Hf2Nb3C4 (C2/m) / r²SCAN / formation energy: -0.83 eV/atom
Rb$_3$AlS$_3$ (C2/m) / HSE / theoretical lowest direct bandgap: 3.79 eV
BaGe (Cmcm), (010) surface / GGA-PBE / electron work function: 1.77 eV
monoclinic As2Se3 (P21/c) / r2SCAN+rVV10 / mass per unit volume: 4.91 g cm⁻³ / signed distance to the hull of all other phases (positive above): -34 meV per atom / atomization energy per atom: 2.98 eV/atom; vs expt.: density 4.85 g/cm³ (monoclinic, single crystal, 293 K); As2Se3 (phase not stated): cohesive energy 2.93 eV per atom (heats of formation)
Ti4N5 (C2/m) / GGA-PBE / volume per atom: 10.4 Å3/atom
Cu7Hg2Ga7Cl32 (P1) / HSE / theoretical bandgap energy: 1.37 eV
CrB-type ScSi (Cmcm) / PBEsol, harmonic / lowest Γ-point optical phonon frequency (PBEsol, negative if imaginary): 190 cm-1 / highest zone-centre vibrational frequency in PBEsol neglecting LO–TO splitting: 399 cm-1 / PBEsol frequency of the softest cell-doubling mode (negative values denote imaginary modes): 92 cm-1 / most negative phonon frequency (PBEsol, 0 if no imaginary modes): 0 cm-1 / upper edge of the PBEsol phonon spectrum: 405 cm-1 / mean vibrational frequency calculated with the PBEsol functional: 257 cm-1
SrCuSb (P63/mmc) / r²SCAN / mass per unit volume: 5.79 g cm⁻³ / signed distance to the hull of all other phases (positive above): -55 meV per atom / atomization energy per atom: 3.58 eV/atom